First-principles data

According to DFT (PBEsol), Ta3Hf4VSi8 (tantalum hafnium vanadium silicide) (Pmm2) has a density of states within about 0.4 eV of the Fermi level of 0.515 states/eV per atom.